Computed values

Compound, Symmetry, Case, Theory, Remark, Result, experiment
amorphous SiO2 with 4.1 OH per nm², -, "C atom (in C8H18MoN2; bonded to N and 3 C; C-N 1.45 Å, C-C 1.53 Å) of the adsorbed product of the step O-H* + O-Mo(NtBu)2(NMe2)* → (O)2Mo(NtBu)2* + HNMe2 (earlier: Mo(NtBu)2(NMe2)2 binds at O-H and loses NMe2 as HNMe2), coverage 0.69 per nm²", PBEsol ΔSCF on r²SCAN+rVV10 geometries, "not checked against measurements; one small patch, and a learned potential made the glass; the surface is metastable, as it has a lower form; the product may have lower forms", core-level C 1s binding-energy shift (relative to C bonded to N and 3 C in gaseous Mo(NtBu)2(NMe2)2) 0.15 eV, -
wurtzite CdSe, -, Li_Cd defect, r²SCAN+rVV10 with HSE06 band edges + a hydrogenic model with r²SCAN's band mass, "spin-orbit coupling matters here, and is left out; this method missed its lab check", E(0/-1) - E_VBM 0.10 eV; E_CBM - E(0/-1) 1.49 eV, "CdSe (P63mc): defect level above the valence band = 0.109 eV (for Li, acceptor)"
low-density amorphous InGaZnO₄ (5.53 g/cm³), -, "O atom (bonded to 2 In and 1 Ga at 1.87 to 2.10 Å), sample 2, generated by quenching, no defect introduced", r²SCAN with semicore states, such values missed their lab check; a learned potential made the glass, ¹⁷O quadrupole coupling constant (C_Q) 3.44 MHz, -
adsorbate-free Mo (110) facet, -, "Si atom (in ClSi; bonded to Cl, and to 4 Mo of the surface) of reacted SiCl4 (split into ClSi (on Mo) and 3 × Cl (on Mo)), adsorbed at a surface density of 0.89 × 10¹⁴ per cm²", r²SCAN+rVV10, other products may be lower, "d_Si-Cl 2.06 Å; minimum adsorbate–substrate bond length d(Si–Mo) 2.45 Å; longest adsorbate–surface Si–Mo bond 2.70 Å; height along the surface normal, measured from the adsorbate-free slab's topmost heavy atom 1.8 Å", -
wurtzite AlN, -, "nearest-neighbor B_Al–V_N pair, most favourable atomic arrangement for each defect charge", DFT-HSE06, a charge isn't stable at this strain; not checked against measurements, change in defect formation energy at +2% biaxial strain in the (001) plane for charge state 0 211 meV, -
Cl_i in a-Ga-Zn-O (Ga:Zn = 1:2), -, "at a site where it rests at charge -1 as a chloride ion, with Cl bonded to Zn at 2.27 Å, Fermi level at the conduction band minimum, against ½Cl2", HSE06 (relaxed in HSE06), a learned potential made the glass; not checked against measurements; one site in one model, E_f (q = -1) -1.83 eV, -
MgO, "Fm3̄m, #225", "Er_Mg defect, net charge +1 per defect, number density 1 x 10^20/cm^3, scattering by free charge carriers excluded", PBEsol (partly with r²SCAN force constants) + T-matrix and Boltzmann transport, the same calculation in r2SCAN missed its lab check on dopants that give free carriers; the defect's scattering is probably a little low, "kL (T = 300 K, boundary scattering length 20 nm) 16.2 W/m-K; kL (T = 300 K, boundary scattering length 100 nm) 23.9 W/m-K; kL (T = 300 K, boundary scattering length 1000 nm) 30.1 W/m-K", -
ordered Hf₀.₅Zr₀.₅O₂, "Pc, #7", "Feᵢ diffusion, an ordered alloy, path: the lowest for long-range travel along one line, charge +3", DFT-HSE06, a change of spin could lower the barrier; not checked against measurements, E_mig 3.47 eV, -